Simulation summary

the RPA on a reaction (on r2SCAN's orbitals, with some energies from r2SCAN) gives ZnTiN₂ (space group I-42d) (reaction: uptake_O2) (remark: with the correction of another form of a product) a RPA-calculated energy liberated on incorporation of O₂ of 6.41 eV per molecule.
r2SCAN meta-GGA gives Mn₂Hf₃MoN₃ (space group P4/mmm) a ΔEf of -1.21 eV atom⁻¹.